DFT results

Calculations on F6RhZn (No. 148) with PBEsol yield a D(E) averaged from about 0.4 eV below to about 0.4 eV above E_F of 0.622 states/eV per atom, a DOS spin polarization near E_F of -56.07 % and a maximum spin magnetic moment on a single atom of 0.653 Bohr magnetons. Calculations on Cu2LuO4 (No. 88) with N12 yield a D(E) averaged from about 0.4 eV below to about 0.4 eV above E_F of 0.387 states/eV per atom, a DOS spin polarization near E_F of 30.47 % and a maximum spin magnetic moment on a single atom of 0.217 Bohr magnetons. Calculations on MoFe4Au (F-43m) (+2% biaxial strain in the (001) plane) with EAM (force field) yield a V/N of 13.4 Å³ per atom. Calculations on AlGaO3 (No. 15) (cell parameters taken from ScGaO3) with HSE06 yield a ⟨d_NN⟩ of 1.930 Å and an average Al-site bond length (6 nearest neighbors) of 2.057 Å. With SCAN+rVV10, we obtain for Pt5SbSc (No. 123) a D(E) averaged from about 0.2 eV below to about 0.2 eV above E_F of 0.187 states/eV per atom. With TASK, we obtain for Au2CaS4Si (No. 23) (cell parameters taken from SrAu2SiS4) a theoretical lowest direct bandgap of 3.017 eV. With HSE06+D3(BJ), we obtain for chlorine (No. 64) a theoretical band-gap energy of 3.80 eV. With r²SCAN+D3(BJ), we obtain for As2Te (No. 164) (+0.75% axial strain in the [1-100] direction) a ⟨ε_⊥⟩ of -0.296 %. With BEEF-vdW, we obtain for YGaO3 (Pm-3m) a directionally averaged hole effective mass (harmonic mean) of 0.819 m₀, a G_Hill of 100.5 GPa, a Hill-averaged Young's modulus of 254.5 GPa, a C11 of 326.7 GPa and a C12 of 109.2 GPa. Calculations on NbWB2 (Amm2) with M06-SX yield a theoretical band-gap energy of 0.00 eV. Calculations on BeCl6GeKNa (No. 146) with PBEsol yield a directionally averaged hole effective mass (harmonic mean) of 3.754 m₀. Calculations on Hf8Pt (No. 139) with r²SCAN yield an enthalpy of formation of -0.12 eV/atom. With r²SCAN, we obtain for Mg3Pt2 (No. 164) a C33 of 175.2 GPa, a C44 of 40.08 GPa, a ν_VRH of 0.310, a v_L (polycrystal) of 4.224 km s⁻¹, a shear sound speed (polycrystalline) of 2.215 km s⁻¹ and a Debye temperature from elastic wave velocities of 279.7 K. With PBEsol, we obtain for Ca2CdPBi (Cmc21) (-2.25% uniaxial strain along [100]) a theoretical band-gap energy of 0.00 eV. Calculations on As4LiPt3Sr2 (No. 115) (cell parameters taken from Sr2Pt3LiSb4) with HSEsol (remark: doubtful) yield a D(E) averaged from about 0.2 eV below to about 0.2 eV above E_F of 0.254 states/eV per atom. Calculations on W2Fe3Sb (P63/mmc) with PBEsol yield a calculated density of 13.56 g/cc, a ⟨d_NN⟩ of 2.461 Å, a cell length a of 4.863 Å, a c of 7.852 Å and an average Sb-site bond length (6 nearest neighbors) of 2.480 Å. Calculations on Ge2LuPt2 (No. 139) with AM05 (remark: doubtful: it includes the strain energy of another functional's geometry) yield an enthalpy of formation of -0.73 eV/atom. Calculations on Ag3Nb5 (No. 35) with rMS-RPBEl (remark: doubtful: it includes the strain energy of another functional's geometry) yield an enthalpy of formation of 0.09 eV/atom. Calculations on S2Sn3Te4 (No. 156) (+3% axial strain in the [11-20] direction) with HSE06+D3(BJ) yield a D(E) averaged from about 0.2 eV below to about 0.2 eV above E_F of 0.173 states/eV per atom. With HSE06, we obtain for FRb3S (No. 221) an enthalpy of formation of -1.67 eV/atom. With MACE-MPA-0 (machine-learned potential), we obtain for SrAu2Zn2 (P4/nmm) an enthalpy of formation of -0.51 eV/atom. Calculations on BiO4Y (No. 141) (ε_biax = -0.8% in the (001) plane) with PET-OMat-S (machine-learned potential) yield a total energy per atom referenced to zero strain of 1.115 meV atom⁻¹ and an average in-plane stress (σ_xx + σ_yy)/2 (tensile > 0) of -1.405 GPa. With HSE06, we obtain for CuTa (No. 11) (cell parameters taken from TaRh) a theoretical band-gap energy of 0.00 eV. Calculations on Cu3IrMg4 (No. 123) with SevenNet-0 (machine-learned potential) yield a G_Hill of 21.54 GPa, a Hill-averaged Young's modulus of 59.68 GPa, a C11 of 133.3 GPa, a C12 of 44.08 GPa, a C13 of 81.17 GPa and a C33 of 102.8 GPa. With r²SCAN+D3(BJ), we obtain for C9H5N (No. 2) (at 1.5 gigapascals) (remark: without LO-TO splitting) a highest Γ-point phonon frequency of 3226 cm⁻¹. Calculations on RbInAs (C2/m) with MACE-MPA-0 (machine-learned potential) (remark: without LO-TO splitting) yield a highest Γ-point phonon frequency of 160 cm⁻¹. Calculations on NiCu2Al4 (Cmmm) (on the lattice of IrCu2Al4) with MACE-MPA-0 (machine-learned potential) yield a G_Hill of 52.47 GPa, a Hill-averaged Young's modulus of 133.3 GPa, a ν_VRH of 0.271, a v_L (polycrystal) of 5.914 km s⁻¹, a shear sound speed (polycrystalline) of 3.316 km s⁻¹ and a Debye temperature from elastic wave velocities of 449.6 K. With PET-OMat-S (machine-learned potential), we obtain for TiMo3 (Fm-3m) a V/N of 15.7 Å³ per atom. Calculations on CrSn (No. 198) with PBEsol (remark: not the ground state) yield a total magnetic moment per atom of 0.86 μB/atom. Calculations on Mo2Ag3Co3 (Amm2) (+1.5% uniaxial strain along [010]) with PBEsol yield a cell length a of 4.303 Å, a unit-cell parameter b of 5.425 Å, a c of 9.632 Å, a calculated density of 10.23 g/cc, a ⟨d_NN⟩ of 2.481 Å and a minimum first-shell coordination distance d_min of Mo of 2.304 Å. With PBEsol, we obtain for CsI3Ta (No. 194) a V/N of 36.7 Å³ per atom. Calculations on In4AlP2As3 (R3m) with PBEsol yield an enthalpy of formation of -0.24 eV/atom.